* (100) Cu2NiSn surface [#31], 6.4 Å film: PBEsol average distance from each atom to its closest neighbor 2.566 Å, film thickness t from the outermost nuclear positions 4.694 Å, shortest interatomic distance 2.528 Å
* (10-10) C3Nb2Ta surface [#164], 10.9 Å film: PBEsol average distance from each atom to its closest neighbor 2.116 Å, film thickness t from the outermost nuclear positions 9.677 Å, shortest interatomic distance 2.029 Å